Simulation summary

According to r²SCAN, Ir3 Mo2 Rh3 [Pm, #6] has a C_abs/V of a small sphere in water (400–700 nm) of 5.6 μm²/μm³ and a C_abs/V of a small sphere in water (700–1350 nm) of 2.8 μm²/μm³.
According to r²SCAN, C2 Ge1 Ta4 [Cmcm, #63] has a C_abs/V of a small sphere in water (400–700 nm) of 13 μm²/μm³ and a C_abs/V of a small sphere in water (700–1350 nm) of 4.3 μm²/μm³.